[r²SCAN] Tb5Ga3 (space group I4/mcm, tetragonal): elastic stiffness C11 = 106 GPa, elastic stiffness C12 = 38.5 GPa, elastic stiffness C13 = 45.4 GPa, elastic stiffness C33 = 72.6 GPa, elastic stiffness C44 = 42.7 GPa, elastic stiffness C66 = 41.0 GPa
[r²SCAN] CsKCaH4 (space group I4mm, tetragonal): formation energy from the elements = -0.4 eV per atom